First-principles data

Q: What does r2SCAN give for La2C2S [No. 15]?
A: The incompressibility is 81 GPa.